Task: estimate the PBE+U result for lithium nickel vanadate (LiNiVO4) [No. 74] (element: Li).
Answer: average lithium binding energy E_b 4.87 eV per atom, average open-circuit voltage (OCV) for full lithium removal 4.87 V and (V_filled − V_empty)/V_empty for Li insertion 12.0 %

Task: estimate the r²SCAN+U result for LiMn2AsO6 [No. 146] (element: Li).
Answer: average lithium binding energy E_b 4.08 eV per atom, average open-circuit voltage (OCV) for full lithium removal 4.08 V, (V_filled − V_empty)/V_empty for Li insertion 5.3 %, energy of the fully Li-extracted structure relative to competing phases 78 meV/atom and average voltage for full Li extraction 4.08 V